Co4Sb3AsS4 (#146)
functional: GGA-PBE
remark: doubtful: it includes the strain energy of another functional's geometry
E_mix (ref. CoSbS and CoAsS, both P213): 16.86 meV per atom